Computed values

r2SCAN predicts that BiO7Ti8 [Cmmm] has a percent a-axis strain at 1% volumetric strain of 0.27, a per cent change in b-axis length for a unit-cell volume change of 1 per cent of 0.35 and a percent expansion of the c axis for 1% volume expansion of 0.38. r2SCAN gives GeHfSe [P4/nmm] a percent a-axis strain at 1% volumetric strain of 0.31 and a percent expansion of the c axis for 1% volume expansion of 0.38. r2SCAN gives RuTe2Zr6 [P-62m] a percent a-axis strain at 1% volumetric strain of 0.32 and a percent expansion of the c axis for 1% volume expansion of 0.35. r2SCAN gives Mn3GeC [I4/mcm] a percent a-axis strain at 1% volumetric strain of 0.31 and a percent expansion of the c axis for 1% volume expansion of 0.38. r2SCAN gives α-O2Te [P41212] a percent a-axis strain at 1% volumetric strain of 0.34 and a percent expansion of the c axis for 1% volume expansion of 0.31. r2SCAN predicts that Na2O7Te2 [Imma] has a percent a-axis strain at 1% volumetric strain of 0.25, a per cent change in b-axis length for a unit-cell volume change of 1 per cent of 0.28 and a percent expansion of the c axis for 1% volume expansion of 0.47. r2SCAN predicts that BaNb4O6 [P4/mmm] has a percent a-axis strain at 1% volumetric strain of 0.28 and a percent expansion of the c axis for 1% volume expansion of 0.45. r2SCAN predicts that SrPdF4 [I4/mcm] has a percent a-axis strain at 1% volumetric strain of 0.39 and a percent expansion of the c axis for 1% volume expansion of 0.22. r2SCAN gives chalcopyrite CuGaS2 [I-42d] a percent a-axis strain at 1% volumetric strain of 0.35 and a percent expansion of the c axis for 1% volume expansion of 0.31. r2SCAN gives Sr2LaBiO6 [P21/c] a percent a-axis strain at 1% volumetric strain of 0.34, a per cent change in b-axis length for a unit-cell volume change of 1 per cent of 0.28 and a percent expansion of the c axis for 1% volume expansion of 0.35. r²SCAN+U gives La2Mo2O7 [Pnnm] a percent a-axis strain at 1% volumetric strain of 0.23, a per cent change in b-axis length for a unit-cell volume change of 1 per cent of 0.58 and a percent expansion of the c axis for 1% volume expansion of 0.19. r2SCAN gives alpha-ZnP2O6 [C2/c] a percent a-axis strain at 1% volumetric strain of 0.36, a per cent change in b-axis length for a unit-cell volume change of 1 per cent of 0.46 and a percent expansion of the c axis for 1% volume expansion of 0.19. r2SCAN predicts that Ag2BeSiS4 [I-4] has a percent a-axis strain at 1% volumetric strain of 0.26 and a percent expansion of the c axis for 1% volume expansion of 0.48. r2SCAN predicts that Ge2Ir3La [P6/mmm] has a percent a-axis strain at 1% volumetric strain of 0.38 and a percent expansion of the c axis for 1% volume expansion of 0.24. r2SCAN predicts that Ni4Pt [I4/m] (remark: In frozen waves, with the same functional and other k-points, the mode nearest to the one at 147 cm⁻¹ lies at 158, so that frequency is doubtful) has a percent a-axis strain at 1% volumetric strain of 0.33 and a percent expansion of the c axis for 1% volume expansion of 0.33. r²SCAN+U gives Fe2O7P2 [P-1] a percent a-axis strain at 1% volumetric strain of 0.41, a per cent change in b-axis length for a unit-cell volume change of 1 per cent of -0.03 and a percent expansion of the c axis for 1% volume expansion of 0.71. r²SCAN+rVV10 predicts that Ag2BaSe4Sn [I222] has a percent a-axis strain at 1% volumetric strain of 0.03, a per cent change in b-axis length for a unit-cell volume change of 1 per cent of 0.48 and a percent expansion of the c axis for 1% volume expansion of 0.50. r2SCAN predicts that alpha-Si3Ta5 [I4/mcm] has a percent a-axis strain at 1% volumetric strain of 0.32 and a percent expansion of the c axis for 1% volume expansion of 0.35. r²SCAN+rVV10 gives GaH8LiN4 [P21] a percent a-axis strain at 1% volumetric strain of 0.23, a per cent change in b-axis length for a unit-cell volume change of 1 per cent of 0.40 and a percent expansion of the c axis for 1% volume expansion of 0.38. r2SCAN gives ordered Hf0.5Zr0.5O2 [P21] a percent a-axis strain at 1% volumetric strain of 0.29, a per cent change in b-axis length for a unit-cell volume change of 1 per cent of 0.35 and a percent expansion of the c axis for 1% volume expansion of 0.36. r²SCAN+rVV10 gives 3R-S2Ta a percent a-axis strain at 1% volumetric strain of 0.11 and a percent expansion of the c axis for 1% volume expansion of 0.77. r2SCAN gives Ca3Ga2P4 [C2/c] a percent a-axis strain at 1% volumetric strain of 0.31, a per cent change in b-axis length for a unit-cell volume change of 1 per cent of 0.26 and a percent expansion of the c axis for 1% volume expansion of 0.44. r2SCAN predicts that Nb2O12Y5 [C2/m] has a percent a-axis strain at 1% volumetric strain of 0.30, a per cent change in b-axis length for a unit-cell volume change of 1 per cent of 0.34 and a percent expansion of the c axis for 1% volume expansion of 0.36. r2SCAN predicts that PdP2 [C2/c] has a percent a-axis strain at 1% volumetric strain of 0.60, a per cent change in b-axis length for a unit-cell volume change of 1 per cent of 0.14 and a percent expansion of the c axis for 1% volume expansion of 0.17. r2SCAN gives BaS3Ta [P63/mmc] a percent a-axis strain at 1% volumetric strain of 0.39 and a percent expansion of the c axis for 1% volume expansion of 0.21. r²SCAN+rVV10 predicts that BaRbS4Ta [Pnma] has a percent a-axis strain at 1% volumetric strain of 0.25, a per cent change in b-axis length for a unit-cell volume change of 1 per cent of 0.40 and a percent expansion of the c axis for 1% volume expansion of 0.35. r2SCAN predicts that Fe6Ge6Mg [P6/mmm] has a percent a-axis strain at 1% volumetric strain of 0.36 and a percent expansion of the c axis for 1% volume expansion of 0.28. r²SCAN+rVV10 gives Mo2O11Ta2 [R-3m] a percent a-axis strain at 1% volumetric strain of 0.04 and a percent expansion of the c axis for 1% volume expansion of 0.92. r²SCAN+rVV10 predicts that ordered Bi2Se1.5S1.5 [Pmc21] has a percent a-axis strain at 1% volumetric strain of 0.13, a per cent change in b-axis length for a unit-cell volume change of 1 per cent of 0.25 and a percent expansion of the c axis for 1% volume expansion of 0.61. r2SCAN gives Pb2O(SO4) [C2/m] a percent a-axis strain at 1% volumetric strain of 0.20, a per cent change in b-axis length for a unit-cell volume change of 1 per cent of 0.33 and a percent expansion of the c axis for 1% volume expansion of 0.35. r2SCAN predicts that Co2Si2Y [I4/mmm] has a percent a-axis strain at 1% volumetric strain of 0.31 and a percent expansion of the c axis for 1% volume expansion of 0.39. r²SCAN+U gives F6FeTi [P-1] a percent a-axis strain at 1% volumetric strain of 0.57, a per cent change in b-axis length for a unit-cell volume change of 1 per cent of 0.53 and a percent expansion of the c axis for 1% volume expansion of 0.10.